Computed values

## orthorhombic PdSn
r2SCAN results
shear modulus: 40 GPa